{"formula": "cubic Al", "sg": "Fm-3m", "case": "step running along the [011] direction on the (100) facet, unreconstructed, one layer high", "xc": "r2SCAN+rVV10 on rescaled PBEsol geometries", "remark": "this method missed its lab check; not converged with the slab's thickness or the k-mesh", "isolated-step energy per unit length (extrapolated from terrace widths of 4.3 to 15.6 Å) [meV/Å]": 50.7}
{"formula": "cubic Ir", "sg": "Fm-3m", "case": "step running along the [011] direction on the (100) facet, unreconstructed, one layer high", "xc": "r2SCAN+rVV10 on rescaled PBEsol geometries", "remark": "this method missed its lab check; not converged with the slab's thickness or the k-mesh", "isolated-step energy per unit length (extrapolated from terrace widths of 4.1 to 14.9 Å) [meV/Å]": 71.1}